r²SCAN+rVV10 predicts that I6MnV (Fdd2) has a largest atomic moment of 4.13 μB, a magnetisation of 0.25 T, a size of the spin polarisation at Fermi level of 100 % and a lead of parallel spins over the best other order of 7 meV per magnetic atom.
r²SCAN+U+rVV10 gives Cl9Fe2Li7O2 (Immm) a largest atomic moment of 3.84 μB, a magnetisation of 0.00 T and a lead of parallel spins over the best other order of -145 meV per magnetic atom.
r²SCAN+U predicts that BaCaFe4O8 (P-31m) has a largest atomic moment of 3.66 μB, a magnetisation of 0.00 T and a lead of parallel spins over the best other order of -316 meV per magnetic atom.
r²SCAN+U+rVV10 predicts that Mn2Cl5 (Cc) has a largest atomic moment of 4.33 μB, a magnetisation of 0.00 T and a lead of parallel spins over the best other order of -3 meV per magnetic atom.
r2SCAN meta-GGA predicts that Fe2Ni3O12Te2 (P1) has a largest atomic moment of 3.81 μB, a magnetisation of 0.68 T and a lead of parallel spins over the best other order of -31.3 meV per magnetic atom.
r2SCAN meta-GGA predicts that KMo2F7 (C2) has a largest atomic moment of 1.18 μB, a magnetisation of 0.00 T and a lead of parallel spins over the best other order of -163 meV per magnetic atom.
r²SCAN+rVV10 gives CsMnPd3As2 (Pnma) a largest atomic moment of 3.99 μB, a magnetisation of 0.00 T, a size of the spin polarisation at Fermi level of 0.0 % and a lead of parallel spins over the best other order of -16 meV per magnetic atom.
r²SCAN+rVV10 predicts that O3RbRu (Pm-3m) has a largest atomic moment of 1.20 μB, a magnetisation of 0.00 T and a lead of parallel spins over the best other order of -188 meV per magnetic atom.
r2SCAN meta-GGA predicts that AgPdF3 (I4/mcm) has a largest atomic moment of 1.26 μB, a magnetisation of 0.00 T and a lead of parallel spins over the best other order of -258 meV per magnetic atom.
r2SCAN meta-GGA predicts that CCaCo3 (Pm-3m) has a largest atomic moment of 1.30 μB, a magnetisation of 0.00 T, a size of the spin polarisation at Fermi level of 0.0 % and a lead of parallel spins over the best other order of -29 meV per magnetic atom.
DFT (PBE) gives GdHgPd2 (Fm-3m) a largest atomic moment of 6.96 μB, a magnetisation of 0.00 T, a size of the spin polarisation at Fermi level of 0.0 % and a lead of parallel spins over the best other order of -5 meV per magnetic atom.
r²SCAN+U gives CsF5MnNa (Amm2) a largest atomic moment of 3.28 μB, a magnetisation of 0.00 T and a lead of parallel spins over the best other order of -39 meV per magnetic atom.
r2SCAN meta-GGA gives BaMgMn4As4 (I-4m2) a largest atomic moment of 3.96 μB, a magnetisation of 0.00 T and a lead of parallel spins over the best other order of -445.6 meV per magnetic atom.
r²SCAN+U predicts that MnO (R-3m) has a largest atomic moment of 4.24 μB, a magnetisation of 0.00 T and a lead of parallel spins over the best other order of -89 meV per magnetic atom. As measured, MnO (Fm-3m) has an ordered moment of 5 μB (for Mn, neutron diffraction).
r2SCAN meta-GGA predicts that Fe12Th (I4/mmm) has a largest atomic moment of 2.87 μB, a magnetisation of 1.99 T, a size of the spin polarisation at Fermi level of 38 % and a lead of parallel spins over the best other order of 210 meV per magnetic atom.
r2SCAN meta-GGA gives AlY3 (Pm-3m) a largest atomic moment of 0.33 μB, a magnetisation of 0.15 T and a size of the spin polarisation at Fermi level of 35 %.
DFT (PBEsol) gives MnVO3F3 (P1) a largest atomic moment of 2.08 μB, a magnetisation of 0.00 T and a lead of parallel spins over the best other order of -54 meV per magnetic atom.
r2SCAN meta-GGA gives Li2O3Ru (C2/m) (remark: the magnetic order is undecided) a largest atomic moment of 0.58 μB, a magnetisation of 0.00 T, a size of the spin polarisation at Fermi level of 0.0 % and a lead of parallel spins over the best other order of -1 meV per magnetic atom.
r²SCAN+U predicts that Mo7(PO4)2(P2O7)5 (C2/m) (remark: the magnetic order is undecided) has a largest atomic moment of 1.78 μB, a magnetisation of 0.08 T and a size of the spin polarisation at Fermi level of 51 %.
r2SCAN meta-GGA predicts that Ga2Ru3Sr (P6/mmm) has a largest atomic moment of 1.00 μB, a magnetisation of 0.32 T, a size of the spin polarisation at Fermi level of 29 % and a lead of parallel spins over the best other order of 11 meV per magnetic atom.
r²SCAN+U predicts that Fe2GaCrO6 (Pc) has a largest atomic moment of 3.90 μB, a magnetisation of 0.00 T and a lead of parallel spins over the best other order of -131 meV per magnetic atom.
DFT (PBE) predicts that CrIr3 (P63/mmc) has a largest atomic moment of 0.96 μB, a magnetisation of 0.13 T, a size of the spin polarisation at Fermi level of 35 % and a lead of parallel spins over the best other order of 6 meV per magnetic atom.
r2SCAN meta-GGA predicts that MnSe3Th (Cmcm) has a largest atomic moment of 4.32 μB, a magnetisation of 0.00 T and a lead of parallel spins over the best other order of -28 meV per magnetic atom.
r2SCAN meta-GGA gives Rb2NaPdF6 (I4/mmm) (remark: the magnetic order is undecided) a largest atomic moment of 0.61 μB, a magnetisation of 0.00 T and a lead of parallel spins over the best other order of -1 meV per magnetic atom.